{"compound": "Cu3ZnCr8Se16", "space_group": "R3m", "method": "DFT (r2SCAN)", "elastic constant C11 [GPa]": 120, "elastic constant C12 [GPa]": 60.0, "elastic constant C13 [GPa]": 58.3, "elastic constant C33 [GPa]": 121, "elastic constant C44 [GPa]": 29.5, "elastic constant C14 [GPa]": -1.3}
{"compound": "Mg2Ag", "space_group": "I4/mmm", "method": "DFT (r2SCAN)", "elastic constant C11 [GPa]": 80.3, "elastic constant C12 [GPa]": 50.6, "elastic constant C13 [GPa]": 47.5, "elastic constant C33 [GPa]": 57.6, "elastic constant C44 [GPa]": 57.5, "elastic constant C66 [GPa]": 55.6}
{"compound": "Zr6RhZn5", "space_group": "Immm", "method": "DFT (r2SCAN)", "elastic constant C11 [GPa]": 192, "elastic constant C12 [GPa]": 106, "elastic constant C13 [GPa]": 68.1, "elastic constant C22 [GPa]": 155, "elastic constant C23 [GPa]": 106, "elastic constant C33 [GPa]": 193}
{"compound": "SrMg3GeN4", "space_group": "I41/a", "method": "DFT (r2SCAN)", "elastic constant C16 [GPa]": -3.4}
{"compound": "Fe3Ni5", "space_group": "Cmmm", "method": "DFT (r2SCAN)", "elastic constant C44 [GPa]": 131, "elastic constant C55 [GPa]": 136, "elastic constant C66 [GPa]": 131}
{"compound": "YAg4Zn2", "space_group": "I4/mmm", "method": "DFT (r2SCAN)", "elastic constant C11 [GPa]": 118, "elastic constant C12 [GPa]": 101, "elastic constant C13 [GPa]": 62.0, "elastic constant C33 [GPa]": 173, "elastic constant C44 [GPa]": 19.0, "elastic constant C66 [GPa]": 28.5}
{"compound": "α-sodium azide", "method": "DFT (r2SCAN)", "elastic constant C11 [GPa]": 46.9, "elastic constant C12 [GPa]": 12.7, "elastic constant C13 [GPa]": 26.0, "elastic constant C22 [GPa]": 36.3, "elastic constant C23 [GPa]": 17.3, "elastic constant C33 [GPa]": 92.9}
{"compound": "MnCoP", "space_group": "Pnma", "method": "DFT (r2SCAN)", "elastic constant C11 [GPa]": 286, "elastic constant C12 [GPa]": 101, "elastic constant C13 [GPa]": 100, "elastic constant C22 [GPa]": 282, "elastic constant C23 [GPa]": 111, "elastic constant C33 [GPa]": 368}
{"compound": "Ta6NbAl", "space_group": "Pm-3", "method": "DFT (r2SCAN)", "elastic constant C11 [GPa]": 297, "elastic constant C12 [GPa]": 139, "elastic constant C44 [GPa]": 69.3}
{"compound": "Nb4SiB", "space_group": "P4/mcc", "method": "DFT (r2SCAN)", "elastic constant C11 [GPa]": 379, "elastic constant C12 [GPa]": 117, "elastic constant C13 [GPa]": 145, "elastic constant C33 [GPa]": 346, "elastic constant C44 [GPa]": 154, "elastic constant C66 [GPa]": 144}
{"compound": "Mg2Ir5B2P", "space_group": "P4/mbm", "method": "DFT (r2SCAN)", "elastic constant C11 [GPa]": 385, "elastic constant C12 [GPa]": 197, "elastic constant C13 [GPa]": 155, "elastic constant C33 [GPa]": 441, "elastic constant C44 [GPa]": 81.3, "elastic constant C66 [GPa]": 128}
{"compound": "CaHfIrO6", "space_group": "P-31c", "method": "DFT (r2SCAN)", "elastic constant C11 [GPa]": 236, "elastic constant C12 [GPa]": 113, "elastic constant C13 [GPa]": 69.1, "elastic constant C33 [GPa]": 102, "elastic constant C44 [GPa]": 48.7, "elastic constant C15 [GPa]": 9.7}
{"compound": "La3AuSiS7", "space_group": "P6_3", "method": "DFT (r2SCAN)", "elastic constant C11 [GPa]": 114, "elastic constant C12 [GPa]": 40.3, "elastic constant C13 [GPa]": 46.2, "elastic constant C33 [GPa]": 115, "elastic constant C44 [GPa]": 32.8}
{"compound": "CrV2O6", "space_group": "P-1", "method": "r²SCAN+U", "elastic constant C11 [GPa]": 141, "elastic constant C12 [GPa]": 57.2, "elastic constant C13 [GPa]": 55.3, "elastic constant C22 [GPa]": 155, "elastic constant C23 [GPa]": 45.5, "elastic constant C33 [GPa]": 141}
{"compound": "La3NiIn5", "space_group": "P-62m", "method": "DFT (r2SCAN)", "elastic constant C11 [GPa]": 95.2, "elastic constant C12 [GPa]": 42.5, "elastic constant C13 [GPa]": 42.9, "elastic constant C33 [GPa]": 97.3, "elastic constant C44 [GPa]": 52.2}
{"compound": "C10H8O6Zn", "space_group": "C2/c", "method": "r²SCAN+rVV10", "elastic constant C11 [GPa]": 42.1, "elastic constant C12 [GPa]": 18.6, "elastic constant C13 [GPa]": 7.8, "elastic constant C22 [GPa]": 20.3, "elastic constant C23 [GPa]": 9.8, "elastic constant C33 [GPa]": 14.8}